Simulation summary

According to r2SCAN ΔSCF on r2SCAN+rVV10 geometries, a surface Zn atom (bonded to 3 O, and to N of the adsorbate; 1.5 Å below the adsorbate-free surface's top heavy atom) beside intact adsorbed ZrCp(NMe2)3 on clean amorphous InGaZnO4 surface (coverage 0.86 per nm²) (remark: its lab check passed, but had no case like this; one small patch, and a learned potential made the glass; at best metastable, as a reacted form is lower) has a core-level Zn 2p3/2 binding-energy shift (relative to the substrate's own line) of -0.02 eV, an initial-state part of the Zn 2p3/2 shift (relative to the substrate's own line) of 0.13 eV and a final-state (screening) part of the Zn 2p3/2 shift (relative to the substrate's own line) of -0.15 eV.